* HfTa3Si2C6 (P3m1): MS-PBEl density of states within about 0.4 eV of the Fermi energy 0.242 states/eV per atom
* In3N2Sb (P31m), +2% uniaxial strain along [0001], other dimensions held: GGA-PBEsol density of states within about 0.4 eV of the Fermi energy 0.238 states/eV per atom, total energy per atom referenced to zero strain 3.515 meV per atom, longitudinal stress in uniaxial tension (+) or compression (−) 2.801 GPa
* Cu<sub>2</sub>C<sub>3</sub>S<sub>3</sub> (#2), at p = 12 GPa: SOGGA density of states within about 0.4 eV of the Fermi energy 0.280 states/eV per atom
* HfTaO4 (P4/nmm): LAK density of states within about 0.4 eV of the Fermi energy 0.670 states/eV per atom
* Ti<sub>5</sub>Cu<sub>7</sub> (#164): r²SCAN density of states within about 0.4 eV of the Fermi energy 0.894 states/eV per atom, spin polarization near the Fermi level 5.90 %, maximum atom-resolved spin moment 0.853 μB
* Mo4GaTe4Se4 (F-43m), +1.5% biaxial strain in the (001) plane, other dimensions held: TM density of states within about 0.4 eV of the Fermi energy 0.553 states/eV per atom
* IrGa<sub>4</sub>Al (#140), -3.6% (001) biaxial strain: WC (remark: doubtful: the result may owe much to the strain of another method's geometry) density of states within about 0.4 eV of the Fermi energy 0.372 states/eV per atom
* HfTaNb2Ni4Si8 (I4mm), spins alternating (101) planes: GGA-PBEsol density of states within about 0.4 eV of the Fermi energy 0.583 states/eV per atom, maximum atom-resolved spin moment 0.000 μB, energy with respect to the ferromagnetically initialized state 0.14 meV per Ni atom
* Si<sub>3</sub>GeSn<sub>2</sub> (#156), -2% (0001) biaxial strain: r²SCAN density of states within about 0.4 eV of the Fermi energy 0.159 states/eV per atom, total energy per atom referenced to zero strain 10.08 meV per atom, mean in-plane stress σ<sub>∥</sub> (positive = tensile) -3.274 GPa
* AgFe<sub>2</sub>GaTe<sub>4</sub> (#42): GGA-PBEsol (remark: not the ground state) density of states within about 0.4 eV of the Fermi energy 0.977 states/eV per atom, spin polarization near the Fermi level -54.69 %, maximum atom-resolved spin moment 2.934 μB
* CrTa4VB6 (P2/m): r²SCAN density of states within about 0.4 eV of the Fermi energy 0.281 states/eV per atom, G<sub>Hill</sub> 164.9 GPa, Young's modulus (Voigt–Reuss–Hill average) 407.7 GPa, Poisson's ratio (Voigt–Reuss–Hill average) 0.236, longitudinal wave velocity of the polycrystalline aggregate 6.562 km/s, polycrystalline transverse sound velocity 3.858 km/s
* Co6HfZr2Si6 (C2/m), +1.8% shear strain between [010] and [001]: GGA-PBEsol density of states within about 0.4 eV of the Fermi energy 0.572 states/eV per atom, total energy per atom referenced to zero strain 1.896 meV per atom, shearing stress 2.570 GPa
* Ni3GeSi2 (Pmm2), +4.5% shear strain between [001] and [100]: DFT-LDA density of states within about 0.4 eV of the Fermi energy 0.303 states/eV per atom, total energy per atom referenced to zero strain 8.310 meV per atom, shearing stress 5.077 GPa
* V<sub>4</sub>Rh<sub>4</sub>As<sub>3</sub>P (#6): HSE density of states within about 0.4 eV of the Fermi energy 0.259 states/eV per atom, spin polarization near the Fermi level -23.92 %, maximum atom-resolved spin moment 2.163 μB
* Ni<sub>9</sub>ZnAs<sub>2</sub> (#123): HSE density of states within about 0.4 eV of the Fermi energy 0.501 states/eV per atom
* Ba<sub>2</sub>Mg<sub>4</sub>PdPt (#6): r²SCAN density of states within about 0.4 eV of the Fermi energy 0.530 states/eV per atom